Simulation summary

Task: estimate the optB88-vdW result for FeOCl (iron oxychloride) (Pmmn) (remark: not the ground state).
Answer: DOS within ~0.2 eV of EF 0.956 states/eV per atom, spin polarisation in the vicinity of the Fermi level -39.62 % and max. atomic spin moment ms 3.541 μ_B

Task: estimate the PBEsol result for the HfWN2 (11-20) surface (P-6m2) (t_film = 5.5 Å).
Answer: DOS within ~0.2 eV of EF 0.193 states/eV per atom

Task: estimate the r²SCAN result for a (001)-oriented film of PdAs2 (palladium diarsenide) (slab thickness of about 9 Å).
Answer: DOS within ~0.2 eV of EF 0.408 states/eV per atom

Q: What does WC give for the (10-10) surface of Mn3Ir (P63/mmc) (13.4 Å film) (remark: doubtful)?
A: The DOS within ~0.2 eV of EF is 1.016 states/eV per atom.

Q: What does revPBE+D3(BJ) give for the (110) surface of fluorite-type LaH2 (Fm-3m) (9.9 Å film)?
A: The DOS within ~0.2 eV of EF is 0.303 states/eV per atom.

Task: estimate the vdW-DF-cx result for PbCrO4 (lead chromate) (Cmmm).
Answer: DOS within ~0.2 eV of EF 0.408 states/eV per atom, spin polarisation in the vicinity of the Fermi level 97.62 % and max. atomic spin moment ms 2.019 μ_B

Task: estimate the LDA result for a sheet of Ta2PdSe6 (C2/m) (1 layer).
Answer: DOS within ~0.2 eV of EF 0.141 states/eV per atom

Task: estimate the PBE result for a (001)-oriented film of RhGe (rhodium germanide) (thickness of about 10 Å, with substitution of the outermost Ge by As).
Answer: DOS within ~0.2 eV of EF 0.537 states/eV per atom

Q: What does PBEsol give for Mn2FeCo (Immm)?
A: The DOS within ~0.2 eV of EF is 1.362 states/eV per atom, the Fermi velocity averaged over the Fermi surface is 2.288 10⁵ m/s, the spin polarisation in the vicinity of the Fermi level is 33.80 % and the max. atomic spin moment ms is 2.127 μ_B.

Task: estimate the PBEsol result for AuCu (Pmmn).
Answer: DOS within ~0.2 eV of EF 0.272 states/eV per atom and Fermi velocity averaged over the Fermi surface 10.46 10⁵ m/s

Task: estimate the PBE result for FePt2Ni (Pmmm).
Answer: DOS within ~0.2 eV of EF 1.048 states/eV per atom, Fermi velocity averaged over the Fermi surface 3.184 10⁵ m/s, spin polarisation in the vicinity of the Fermi level -30.95 % and max. atomic spin moment ms 2.985 μ_B

Task: estimate the PBE result for the Fe2Co5 (1 0 0) surface (C2/m) (t_film = 12.2 Å).
Answer: DOS within ~0.2 eV of EF 0.917 states/eV per atom, spin polarisation in the vicinity of the Fermi level -60.86 % and max. atomic spin moment ms 2.824 μ_B

Q: What does PBEsol give for CoAg (P-6m2)?
A: The DOS within ~0.2 eV of EF is 1.187 states/eV per atom, the Fermi velocity averaged over the Fermi surface is 2.981 10⁵ m/s, the spin polarisation in the vicinity of the Fermi level is -74.50 % and the max. atomic spin moment ms is 1.808 μ_B.

Task: estimate the PBEsol result for the TiTaRu2 (1 1 0) surface (P4/mmm) (t_film = 8.7 Å) (remark: doubtful).
Answer: DOS within ~0.2 eV of EF 0.748 states/eV per atom

Q: What does PBE give for the B2 ScCd (1 1 0) surface (Pm-3m) (t_film = 14.8 Å)?
A: The DOS within ~0.2 eV of EF is 1.270 states/eV per atom.

Task: estimate the PBEsol result for the TaNbC2 (11-20) surface (R-3m) (t_film = 7.9 Å).
Answer: DOS within ~0.2 eV of EF 0.516 states/eV per atom

Task: estimate the PBEsol result for the TiVCo2Si2 (0 1 0) surface (P21/m) (t_film = 3.6 Å).
Answer: DOS within ~0.2 eV of EF 0.929 states/eV per atom

Q: What does r²SCAN give for a 2D sheet of 3R-niobium disulfide (R3m) (1-layer)?
A: The DOS within ~0.2 eV of EF is 0.841 states/eV per atom.

Task: estimate the revPBE result for the (0001) surface of Lu (lutetium) (P63/mmc) (t_film = 16.4 Å).
Answer: DOS within ~0.2 eV of EF 2.172 states/eV per atom

Task: estimate the r²SCAN result for the (11-20) surface of BaSi2 (barium disilicide) (P6/mmm) (t_film = 16.4 Å).
Answer: DOS within ~0.2 eV of EF 0.395 states/eV per atom

Task: estimate the PBEsol result for the (010) surface of Pd3P (Pnma) (3.7 Å film).
Answer: DOS within ~0.2 eV of EF 0.795 states/eV per atom

Q: What does PBE give for the (010) surface of TiMo (Cmmm) (14.0 Å film)?
A: The DOS within ~0.2 eV of EF is 1.242 states/eV per atom.

Q: What does PBE give for Pt2GeSi (Pmma)?
A: The DOS within ~0.2 eV of EF is 0.180 states/eV per atom.

Task: estimate the PBE result for the MnCoB2 (1 0 0) surface (Pmn21) (t_film = 4.5 Å).
Answer: DOS within ~0.2 eV of EF 0.548 states/eV per atom, spin polarisation in the vicinity of the Fermi level -42.19 % and max. atomic spin moment ms 2.557 μ_B

Q: What does PBE give for the hexagonal GST124 (10-11) surface (t_film = 3.7 Å) (remark: doubtful)?
A: The DOS within ~0.2 eV of EF is 0.510 states/eV per atom.

Task: estimate the WC result for a 2D sheet of 2H-tantalum disulfide (1-layer).
Answer: DOS within ~0.2 eV of EF 0.746 states/eV per atom

Q: What does PBEsol give for the LiTiO2 (1 1 0) surface (P4/mmm) (t_film = 4.2 Å)?
A: The DOS within ~0.2 eV of EF is 0.340 states/eV per atom.

Task: estimate the PBE result for a (311)-oriented film of AuGe2 (thickness of about 8 Å, with substitution of the outermost Ge by Al) (remark: doubtful).
Answer: DOS within ~0.2 eV of EF 0.438 states/eV per atom

Q: What does PBEsol give for the (010) surface of TiSi (Cmmm) (12.3 Å film)?
A: The DOS within ~0.2 eV of EF is 0.695 states/eV per atom.

Task: estimate the PBEsol result for the Co2Cu2Al (1 1 0) surface (Imm2) (t_film = 8.3 Å).
Answer: DOS within ~0.2 eV of EF 0.749 states/eV per atom, spin polarisation in the vicinity of the Fermi level -48.72 % and max. atomic spin moment ms 1.600 μ_B

Q: What does r2SCAN+rVV10 give for NbMoSe4 (Cm)?
A: The DOS within ~0.2 eV of EF is 0.541 states/eV per atom.

Task: estimate the PBEsol result for the FeB-type hafnium monosilicide (1 0 0) surface (t_film = 10.2 Å) (remark: doubtful: the k-mesh, or the interpolation on it, may be too coarse).
Answer: DOS within ~0.2 eV of EF 0.496 states/eV per atom